According to DFT (PBEsol), hexagonal Zr2RuC [P63/mmc] has a phonon-limited resistivity at 300 K of 60 μΩ cm.